Simulation summary

At the r2SCAN+rVV10 level, TlNbOBr$_4$ (C2, #5) shows a net spin moment of 0.00 μ_B/atom.
At the r2SCAN+rVV10 level, Sc$_3$GaO$_6$ (Ia-3, #206) shows a net spin moment of 0.00 μ_B/atom.
At the r²SCAN level, Hg$_8$Bi (P-1, #2) shows a net spin moment of 0.00 μ_B/atom.
According to r2SCAN+rVV10, KAs4O6(N3) (P6/mmm) has a net spin moment of 0.00 μ_B/atom.
According to r2SCAN+rVV10, AgZnGaS3 (I-42d) has a net spin moment of 0.00 μ_B/atom.
According to HSE, zirconium magnesium molybdate (Pna2$_1$, #33) has a net spin moment of 0.00 μ_B/atom.
According to r²SCAN, Ag2BeSnS4 (I-42m) has a net spin moment of 0.00 μ_B/atom.
At the r2SCAN+rVV10 level, Sc$_3$TiO$_6$ (Ia-3, #206) (remark: the magnetic order is undecided) shows a net spin moment of 0.10 μ_B/atom.
At the r²SCAN level, NbSi (Pnma, #62) shows a net spin moment of 0.00 μ_B/atom.
At the r²SCAN level, Y$_{11}$Ir$_4$Tl$_9$ (Cmmm, #65) shows a net spin moment of 0.00 μ_B/atom.
According to r2SCAN0, Pd$_8$Pt$_7$TaF$_{48}$ (P-1, #2) (remark: the magnetic order is undecided) has a net spin moment of 0.23 μ_B/atom.
According to r²SCAN, BaRh$_2$B$_2$ (I4/mmm, #139) has a net spin moment of 0.00 μ_B/atom.